DFT results

Pt₃AlO₂ (#166)
functional: r2SCAN
crystal density: 14.82 g/cm3
cohesive energy per atom: 5.80 eV/atom
electronic density of states at the Fermi level N(E_F): 0.651 per eV per atom

InThMo₂N₅ (#11)
functional: r2SCAN+rVV10
formation energy per atom: -0.82 eV/atom

FeSnSe₂O₆ (#2)
functional: r2SCAN+U+rVV10
crystal density: 5.07 g/cm3
formation energy with respect to competing phases: 75 meV/atom

NaCuO₂ (#227)
functional: r2SCAN+U
bulk modulus B_0: 132 GPa

TiNb₃Be₂B₆ (202̄1) (#191)
functional: r2SCAN
E_surf: 2.99 J/m2

NiPd₄Au₆ (#12)
functional: PBEsol
modulus of elasticity in shear: 49 GPa
modulus of elasticity in tension: 136 GPa

Y₂GeTe₄ (#123)
functional: r2SCAN+rVV10
magnetization M: 0.00 μ_B/atom

AgAlO2 (I-42d)
functional: r2SCAN
crystal density: 5.48 g/cm3
formation energy with respect to competing phases: 84 meV/atom
cohesive energy per atom: 5.13 eV/atom